DFT (r2SCAN) gives the perovskite IrSrO3 (100) surface (5.6 Å thick film) a surface energy of 1.2 J/m2.
DFT (PBEsol) predicts that the ScYSi (001) surface (I4/mmm, no. 139) (7.6 Å thick film) has a surface energy of 1.0 J/m2.
PET-MAD-S 1.6 (machine-learned potential) gives the (101) surface of TiZn (P4/mmm) (4.5 Å film) a surface energy of 1.9 J/m2.
hybrid DFT (HSE06) gives the (010) surface of PtNi3 (C2/m) (7.8 Å film) (remark: doubtful: it includes the strain energy of another functional's geometry) a surface energy of 1.9 J/m2.
MACE-MPA-0 (machine-learned potential) gives the NiTaGe (001) surface (Pnma, no. 62) (14.2 Å thick film) a surface energy of 2.2 J/m2.
hybrid DFT (HSE06) predicts that the Ga2Zn5La (100) surface (Immm, no. 71) (10.1 Å thick film) (remark: doubtful: it includes the strain energy of another functional's geometry) has a surface energy of 1.0 J/m2.
hybrid DFT (HSE06) gives the Sc5GeTe5 (100) surface (C2/m, no. 12) (6.0 Å thick film) (remark: doubtful: it includes the strain energy of another functional's geometry) a surface energy of 1.0 J/m2.
DFT (PBEsol) predicts that the plumbic oxide (100) surface (Pnma, no. 62) (12.2 Å thick film) has a surface energy of 0.6 J/m2.